First-principles data

| formula | symmetry | case | functional | computed VBM–CBM gap [eV] |
|---|---|---|---|---|
| Ti2AgAl3 | Cmmm | (010) surface, 6.2 Å film | DFT (LDA) | 0.00 |
| ordered CdSn$_{0.5}$Ge$_{0.5}$As$_{2}$(100) surface | I$\bar{4}$, No. 82 | film thickness 15.1 Å | rev-vdW-DF2 | 0.59 |
| ordered ZrTa$_{0.5}$Nb$_{0.5}$Ni$_{2}$Ge$_{4}$ | I4mm, No. 107 | - | HISS | 0.00 |
| Ti$_{2}$Au$_{2}$C | R$\bar{3}$m, No. 166 | - | HISS | 0.00 |
| TaVB$_{4}$(11$\bar{2}$0) surface | P6/mmm, No. 191 | film thickness 4.6 Å | hybrid DFT (HSE06) | 0.00 |
| Cs2SrCdAs2 | P-4m2 | - | hybrid DFT (HSE06) | 1.25 |
| ordered RbAl$_{0.75}$In$_{0.25}$BiH | P3m1, No. 156 | - | hybrid DFT (HSE06) | 0.94 |
| Ti$_{3}$IrRh$_{2}$ | P4/mmm, No. 123 | - | DFT (r2SCAN) | 0.00 |
| IrSbP | P2$_{1}$/c, No. 14 | - | DFT (LDA) | 1.00 |
| Ba$_{2}$SrB$_{2}$O$_{6}$(100) surface | C2/m, No. 12 | film thickness 8.5 Å | DFT-PBEsol | 3.03 |
| SrAg$_{2}$Al$_{2}$(100) surface | I4/mmm, No. 139 | film thickness 8.7 Å | hybrid DFT (HSE06) | 0.00 |
| TiV$_{2}$Mo | - | (110) surface slab, approximately 9 Å thick | rev-vdW-DF2 | 0.00 |
| ZrPtSSe$_{3}$ | Pm, No. 6 | two-dimensional (2D) nanosheet, 3 layers thick | HSE06+D3 | 0.86 |
| NaCuZrTe$_{3}$(100) surface | Pnma, No. 62 | film thickness 14.7 Å | hybrid DFT (HSE06) | 0.59 |
| Sn2Ge3SeTe4 | Imm2 | (100) surface, 6.3 Å film | hybrid DFT (HSE06) | 0.22 |
| Ti2MoAl | P4/mmm | (110) surface, 9.1 Å film | HSEsol+SOC | 0.00 |
| RhCu5 | - | (010) film, about 7 Å thick, with Ag for the outermost Cu | hybrid DFT (HSE06) | 0.00 |
| Y$_{3}$Al$_{2}$S$_{6}$ | C2/m, No. 12 | - | HSE03 | 0.00 |
| B19 TiAu | Pmma, No. 51 | - | DFT-PBEsol | 0.00 |
| Ti2NbCN2 | I4mm | (110) surface, 10.7 Å film | hybrid DFT (HSE06) | 0.00 |
| NaPSe$_{3}$ | C2/m, No. 12 | - | GAM | 1.34 |
| Ta$_{3}$WMn$_{2}$ | P4/mmm, No. 123 | - | DFT (r2SCAN) | 0.00 |
| PtPd$_{5}$GeSi$_{2}$(010) surface | Amm2, No. 38 | film thickness 5.6 Å | HSE12s | 0.00 |
| Mn$_{3}$Ga | - | (10$\bar{1}$0) surface slab, about 9 Å thick, with aluminum in place of the outermost gallium | hybrid DFT (HSE06) | 0.00 |
| Ta$_{4}$WMn$_{5}$(110) surface | P4/mmm, No. 123 | film thickness 8.5 Å | DFT (r2SCAN) | 0.00 |
| GeSi$_{2}$C$_{3}$ | Cm, No. 8 | - | PBE0 | 1.90 |
| CsI$_{2}$Br(001) surface | Pnma, No. 62 | film thickness 14.5 Å | HISS+SOC | 3.18 |
| BiF$_{2}$Cl(001) surface | Cmcm, No. 63 | film thickness 10.8 Å | HSEsol | 4.44 |
| tetragonal CsTcO$_{4}$ | - | - | DFT (LDA) | 3.71 |
| ordered MoSe$_{0.5}$Te$_{1.5}$ | P2/m, No. 10 | two-dimensional (2D) nanosheet, 4 layers thick | HSE12 | 1.33 |
| Zr$_{2}$ZnAl(100) surface | I4/mmm, No. 139 | film thickness 8.6 Å | HISS | 0.00 |
| TbScGe | I4/mmm, No. 139 | - | HSE12s | 0.00 |